DFT results

crystal, symmetry, system, theory, remark, result
α-aluminum oxide, "R3̄c, No. 167", "Hᵢ-N_O complex, charge +1, spin 1/2, about C1 symmetry, nucleus: O with 4 Al at 1.86 to 1.99 Å, 2.74 Å from the atom with the most spin", HSE06, -, ¹⁷O A_iso -6.66 MHz; b(¹⁷O) in A∥ = a + 2b -7.63 MHz; ¹⁷O quadrupole coupling constant 2.08 MHz; quadrupolar asymmetry parameter η_Q 0.61; Voronoi atomic spin population ρ 0.042 electrons; atomic s spin population ρ_s (PAW sphere) 0.001 electrons
alpha-quartz SiO2, P3221, "C on O's site next to Mg on Si's site, charge -1, spin 1/2, about C1 symmetry, nucleus: O with 2 Si at 1.61 to 1.63 Å, 2.88 Å from the atom with the most spin", HSE06, -, ¹⁷O A_iso -4.03 MHz; b(¹⁷O) in A∥ = a + 2b -1.98 MHz; ¹⁷O quadrupole coupling constant -4.28 MHz; quadrupolar asymmetry parameter η_Q 0.54; Voronoi atomic spin population ρ 0.011 electrons; l = 1 component of the spin population in the atom's PAW sphere 0.007 electrons
IGZO (InGaZnO₄), "P2/m, No. 10", "Ir_Ga center, Ga and Zn ordered in rows, charge +1, spin 1/2, about Cs symmetry, nucleus: O with 1 Ir at 1.89 Å, 2 Zn at 2.05 to 2.07 Å and 1 Ga at 2.23 Å, 1.89 Å from the atom with the most spin", PBEsol on HSE06 geometries, -, ¹⁷O A_iso -7.35 MHz; b(¹⁷O) in A∥ = a + 2b -21.4 MHz; ¹⁷O quadrupole coupling constant -7.83 MHz; Voronoi atomic spin population ρ 0.129 electrons
HfSiO4, I41/amd, "P on Si's site, charge -2, spin 1/2, about C1 symmetry, nucleus: O with 1 P at 1.68 Å and 2 Hf at 2.09 to 2.19 Å, 1.68 Å from the atom with the most spin", r2SCAN on HSE06 geometries, this charge is never the stable one; in a test radical the isotropic part was over 25% off the all-electron value, ¹⁷O A_iso -64.2 MHz; b(¹⁷O) in A∥ = a + 2b -17.4 MHz
rutile TiO2, P42/mnm, "Cu on Ti's site, charge 0, spin 3/2, about C1 symmetry, nucleus: O with 2 Ti at 1.87 to 1.98 Å and 1 Cu at 1.97 Å, 1.97 Å from the atom with the most spin, mean of 2 alike", r2SCAN on HSE06 geometries, "a lower, rearranged state exists; in a test radical the isotropic part was over 25% off the all-electron value", ¹⁷O A_iso -23.3 MHz; b(¹⁷O) in A∥ = a + 2b -6.65 MHz
HfO2, Pca21, "C on O's site, charge +1, spin 1/2, on the O site with 4 Hf at a mean 2.18 Å, about C1 symmetry, nucleus: O with 3 Hf at 2.04 to 2.22 Å, 2.56 Å from the atom with the most spin", r2SCAN on HSE06 geometries, the electron may be partly the host's own; in a test radical the isotropic part was over 25% off the all-electron value, ¹⁷O A_iso -23.3 MHz; b(¹⁷O) in A∥ = a + 2b -6.89 MHz
wurtzite zinc oxide, -, "Oᵢ center, charge +1, spin 1/2, about C1 symmetry, nucleus: O with 4 Zn at 1.92 to 1.99 Å, 2.82 Å from the atom with the most spin, mean of 2 alike", r2SCAN on HSE06 geometries, in a test radical the isotropic part was over 25% off the all-electron value, ¹⁷O A_iso -8.35 MHz; b(¹⁷O) in A∥ = a + 2b -5.78 MHz
beta-Ga2O3, C2/m, "N on O's site next to interstitial H, charge +1, spin 1/2, on the O site with 3 Ga at a mean 1.87 Å, about C1 symmetry, nucleus: O with 3 Ga at 1.84 to 1.94 Å, 2.95 Å from the atom with the most spin", DD-PBE0 on HSE06 geometries, this charge is never the stable one, ¹⁷O A_iso -4.78 MHz; b(¹⁷O) in A∥ = a + 2b -4.22 MHz; ¹⁷O quadrupole coupling constant 6.26 MHz; Voronoi atomic spin population ρ 0.023 electrons